Calculated properties

Crystal & Symmetry & Case & Functional & Remark & Result \\
\hline
tetragonal ordered AlSb$_{0.5}$As$_{0.5}$ & P-4m2 & O$_\text{i}$, ordered alloy, under the most favorable growth conditions for the defect, Δμ_O = -5.29 eV relative to the elemental phase & r²SCAN+rVV10 with HSE06 band edges & a lower state may be missing; not checked against measurements & charge-state +1 formation energy (E$_{F}$ at the VB maximum) 2.88 eV; charge-state -1 formation energy (E$_{F}$ at the VB maximum) 3.38 eV; charge-state -2 formation energy (E$_{F}$ at the VB maximum) 4.28 eV; defect formation energy with E$_{F}$ halfway between the VBM and CBM 2.71 eV \\
2H-tungsten diselenide & - & Mn$_\text{i}$, chemical potentials referenced to the elemental phases & HSE06 & a lower state may be missing; a hybrid suits this metal reservoir poorly; not checked against measurements & charge-state +2 formation energy (E$_{F}$ at the VB maximum) -0.18 eV \\
rhombohedral yttrium oxyfluoride & R-3m & Ar$_\text{i}$, growth conditions chosen to minimise the dopant's formation energy, Ar chemical potential 0 eV referenced to the element & r²SCAN with HSE06 band edges & a lower state may be missing; not checked against measurements & charge-state 0 formation energy (E$_{F}$ at the VB maximum) 4.66 eV; charge-state -2 formation energy (E$_{F}$ at the VB maximum) 17.46 eV; defect formation energy with E$_{F}$ halfway between the VBM and CBM 4.66 eV \\
HfZrO4 & P-1 & interstitial Al, an ordered alloy, with the pure elements as reservoirs & HSE06 & a lower state may be missing; not checked against measurements & charge-state 0 formation energy (E$_{F}$ at the VB maximum) 4.64 eV; charge-state -1 formation energy (E$_{F}$ at the VB maximum) 9.82 eV \\
orthorhombic ordered Mg$_{0.5}$Zn$_{0.5}$O & Pmc2$_{1}$ & Er$_\text{Zn}$, ordered alloy, μ(Er) = 0 eV, μ(Zn) = 0 eV, with μ = 0 for each pure element & r²SCAN with HSE06 band edges + a hydrogenic model with r²SCAN's band mass & the guest's 4f shell is frozen; not checked against measurements & charge-state 0 formation energy (E$_{F}$ at the VB maximum) -2.79 eV \\
tetragonal ordered Mg$_{0.5}$Zn$_{0.5}$Se & P-4m2 & Co$_\text{Zn}$, ordered alloy, at the chemical-potential limit that minimizes the defect formation energy, μ_Co = 0 eV and μ_Zn = -1.02 eV referenced to the elements & r²SCAN+rVV10 with HSE06 band edges & the defect may not keep this charge in a larger cell; not checked against measurements & charge-state +2 formation energy (E$_{F}$ at the VB maximum) 0.35 eV \\
α-bismuth telluride & - & Si$_\text{i}$, growth conditions chosen to minimise the dopant's formation energy, Si chemical potential 0 eV referenced to the element & r²SCAN+rVV10 with HSE06 band edges & a lower state may be missing; not checked against measurements & charge-state +4 formation energy (E$_{F}$ at the VB maximum) -0.10 eV; charge-state +3 formation energy (E$_{F}$ at the VB maximum) 0.39 eV; charge-state +2 formation energy (E$_{F}$ at the VB maximum) 0.53 eV; defect formation energy with E$_{F}$ halfway between the VBM and CBM 1.38 eV \\
alpha-gallium(III) oxide & - & Ir$_\text{Ga}$, at the chemical-potential limit giving the lowest formation energy, Δμ(Ir) = 0 eV, Δμ(Ga) = -3.04 eV (elemental references) & r²SCAN with HSE06 band edges & not converged with the cell's size; an unsure finite-size correction; not checked against measurements & charge-state +4 formation energy (E$_{F}$ at the VB maximum) -4.08 eV \\
tetragonal ordered In$_{0.5}$Al$_{0.5}$P & P-4m2 & Cr$_\text{i}$, growth conditions chosen to minimise the dopant's formation energy, Cr chemical potential -0.4 eV referenced to the element & r²SCAN with HSE06 band edges & a lower state may be missing; not checked against measurements & charge-state +2 formation energy (E$_{F}$ at the VB maximum) 0.44 eV; charge-state +1 formation energy (E$_{F}$ at the VB maximum) 0.72 eV; defect formation energy with E$_{F}$ halfway between the VBM and CBM 1.85 eV \\
orthorhombic antimony triselenide & Pnma & N$_\text{Se}$, Wyckoff position 4c, coordinated by 3 Sb at an average distance of 2.87 Å, most favourable growth conditions, Δμ_N = -1.03 eV and Δμ_Se = -0.48 eV relative to the elemental phases & r²SCAN+rVV10 with HSE06 band edges & the defect may not keep this charge in a larger cell; not checked against measurements & charge-state +5 formation energy (E$_{F}$ at the VB maximum) 2.36 eV \\
rocksalt lead(II) sulfide & - & Ge$_\text{S}$, at the chemical-potential limit giving the lowest formation energy, Δμ(Ge) = 0 eV, Δμ(S) = -1.34 eV (elemental references) & r²SCAN+rVV10 with HSE06 band edges & not checked against measurements & charge-state +2 formation energy (E$_{F}$ at the VB maximum) 2.39 eV \\
MgAl2O4 spinel & Fd-3m & Ce on Al's site, with chemical potentials relative to the elements of 0 eV for Ce and 0 eV for Al & r²SCAN with HSE06 band edges & not converged with the cell's size; not checked against measurements & charge-state +1 formation energy (E$_{F}$ at the VB maximum) -1.38 eV; charge-state 0 formation energy (E$_{F}$ at the VB maximum) 2.80 eV; charge-state -1 formation energy (E$_{F}$ at the VB maximum) 9.97 eV; defect formation energy with E$_{F}$ halfway between the VBM and CBM 2.21 eV \\
bixbyite lanthana & - & In$_\text{La}$, Wyckoff 8a site with 6 O neighbours, mean distance 2.45 Å, under the most favourable growth conditions, Δμ_In = -3.15 eV and Δμ_La = -7.53 eV relative to the elemental phases & r²SCAN with HSE06 band edges & not checked against measurements & charge-state +2 formation energy (E$_{F}$ at the VB maximum) -0.08 eV; charge-state 0 formation energy (E$_{F}$ at the VB maximum) 1.04 eV; charge-state -1 formation energy (E$_{F}$ at the VB maximum) 5.41 eV; charge-state -2 formation energy (E$_{F}$ at the VB maximum) 8.76 eV; defect formation energy with E$_{F}$ halfway between the VBM and CBM 1.04 eV \\
monoclinic ordered In$_{0.125}$Al$_{0.875}$N & Cm & Pd$_\text{Al}$, ordered alloy, Wyckoff position 2a, coordinated by 4 N at an average distance of 1.91 Å, chemical potentials referenced to the elemental phases & HSE06 & a hybrid suits this metal reservoir poorly; not checked against measurements & charge-state -3 formation energy (E$_{F}$ at the VB maximum) 16.33 eV \\
B-Nb2O5 & C2/c & As on Nb's site, in the growth that favours it most, with chemical potentials relative to the elements of -2.35 eV for As and -7.36 eV for Nb & r²SCAN with HSE06 band edges & not checked against measurements & charge-state +2 formation energy (E$_{F}$ at the VB maximum) -0.14 eV \\
greenockite (cadmium sulphide) & - & Pb$_\text{Cd}$, at the chemical-potential limit giving the lowest formation energy, Δμ(Pb) = -1.34 eV, Δμ(Cd) = -1.57 eV (elemental references) & r²SCAN+rVV10 with HSE06 band edges & not checked against measurements & charge-state +2 formation energy (E$_{F}$ at the VB maximum) -0.38 eV; charge-state +1 formation energy (E$_{F}$ at the VB maximum) -0.01 eV; charge-state 0 formation energy (E$_{F}$ at the VB maximum) 0.84 eV; defect formation energy with E$_{F}$ halfway between the VBM and CBM 0.84 eV \\